Simulation summary

| Compound | Symmetry | Case | Functional | Largest Ag–ligand distance in the first coordination shell [Å] |
|---|---|---|---|---|
| Ag<sub>3</sub>Sb | Pmm2, No. 25 | - | r²SCAN | 3.284 |
| Rh3AgB4 | Pmm2 | +1% uniaxial strain along [001] | GGA-PBE | 2.401 |